Calculated properties

Calculations on cubic calcium indate (CaIn2O4) [Fd-3m] with MGGAC (remark: doubtful) yield an orientationally averaged effective hole mass (harmonic average) of 1.838 m_e.

With mTASK, we obtain for orthorhombic ordered AlP0.4Sb0.6 [Imm2] an orientationally averaged effective hole mass (harmonic average) of 0.324 m_e.

With EV93, we obtain for orthorhombic In3Ga3As2P4 [Pmm2] an orientationally averaged effective hole mass (harmonic average) of 0.206 m_e.

Calculations on hexagonal YGaCO [P6_3mc] with MS-B86bl yield an orientationally averaged effective hole mass (harmonic average) of 0.450 m_e.

With PBEsol, we obtain for CdHgZn2S4 [R3m] an orientationally averaged effective hole mass (harmonic average) of 0.287 m_e, a polycrystalline shear modulus in the Voigt-Reuss-Hill approximation of 23.04 GPa, a polycrystalline Young's modulus (Hill) of 62.04 GPa, a C11 of 99.43 GPa and a C12 of 48.28 GPa.

Calculations on monoclinic PtSnS2Se [C2/m] with optB88-vdW yield an orientationally averaged effective hole mass (harmonic average) of 0.944 m_e.

Calculations on Zn2SnS4 [I-42m] with SG4 yield an orientationally averaged effective hole mass (harmonic average) of 0.525 m_e.

With r²SCAN, we obtain for PbCdSSe [P3m1] an orientationally averaged effective hole mass (harmonic average) of 0.809 m_e.

Calculations on trigonal HgZn3S3Te [P3m1] with r²SCAN (remark: doubtful: the gap is so narrow that the bands may be inverted) yield an orientationally averaged effective hole mass (harmonic average) of 0.241 m_e.

With r²SCAN, we obtain for SrCaBiSbO6 [R3] an orientationally averaged effective hole mass (harmonic average) of 1.373 m_e and a frequency of the highest optical mode at Γ in the computed cell of 678.5 cm⁻¹.

With LDA, we obtain for SnGe3Se2STe [Pm] an orientationally averaged effective hole mass (harmonic average) of 0.559 m_e.

Calculations on triclinic Cd2GeSiAsP3 [P1] with r²SCAN yield an orientationally averaged effective hole mass (harmonic average) of 0.228 m_e, a frequency of the highest optical mode at Γ in the computed cell of 458.9 cm⁻¹ and a formation energy referenced to the I-4 phases of Cd2GeSiP4 and Cd2GeSiAs4 of 3.101 meV/atom.

With PBEsol, we obtain for SrCa2P2 [P-3m1] an orientationally averaged effective hole mass (harmonic average) of 0.678 m_e, a polycrystalline shear modulus in the Voigt-Reuss-Hill approximation of 23.83 GPa, a polycrystalline Young's modulus (Hill) of 60.46 GPa, a C11 of 79.76 GPa and a C12 of 36.20 GPa.

With r²SCAN, we obtain for rhombohedral Ba2SrIn3Sn3H3 [R3] an orientationally averaged effective hole mass (harmonic average) of 0.083 m_e, a frequency of the highest optical mode at Γ in the computed cell of 1100 cm⁻¹ and a formation energy referenced to the P3m1 phases of BaInSnH and SrInSnH of 0.336 meV/atom.

Calculations on orthorhombic hafnium germanate (HfGeO4) [Cmmm] with PBEsol yield an orientationally averaged effective hole mass (harmonic average) of 1.647 m_e, a polycrystalline shear modulus in the Voigt-Reuss-Hill approximation of 114.2 GPa, a polycrystalline Young's modulus (Hill) of 293.4 GPa, a ν (Hill average) of 0.284 and a vL (polycrystal) of 6.905 km s⁻¹.

With rVV10, we obtain for trigonal Mg2In2S2Se3 [P-3m1] an orientationally averaged effective hole mass (harmonic average) of 0.416 m_e, a polycrystalline shear modulus in the Voigt-Reuss-Hill approximation of 16.80 GPa, a polycrystalline Young's modulus (Hill) of 43.94 GPa, a C11 of 75.84 GPa and a C12 of 31.49 GPa.

With TASK, we obtain for tetragonal RbMgSb [P4/nmm] (remark: doubtful) an orientationally averaged effective hole mass (harmonic average) of 0.620 m_e.

With optB88-vdW, we obtain for Si3GeS6Se2 [P1] an orientationally averaged effective hole mass (harmonic average) of 1.444 m_e.

With PBEsol, we obtain for SrMgNI [P-6m2] an orientationally averaged effective hole mass (harmonic average) of 0.447 m_e, a polycrystalline shear modulus in the Voigt-Reuss-Hill approximation of 23.78 GPa, a polycrystalline Young's modulus (Hill) of 62.57 GPa, a C11 of 101.0 GPa and a C12 of 48.64 GPa.

With LDA, we obtain for Ag2ZnSiS2TeSe [P1] an orientationally averaged effective hole mass (harmonic average) of 0.843 m_e.

Calculations on monoclinic Y4GeO8 [C2/m] with r²SCAN (remark: doubtful) yield an orientationally averaged effective hole mass (harmonic average) of 8.063 m_e.

With BEEF-vdW, we obtain for rhombohedral PbCdSTe [R3m] an orientationally averaged effective hole mass (harmonic average) of 0.610 m_e.

With PBEsol, we obtain for Cd2SnO4 [C2/m] an orientationally averaged effective hole mass (harmonic average) of 1.351 m_e and a ΔE (vs. Pbam phase) of 76.80 meV/atom.

Calculations on monoclinic Li4Sr3SnSiN6 [Cm] with MS0 (remark: doubtful) yield an orientationally averaged effective hole mass (harmonic average) of 1.292 m_e.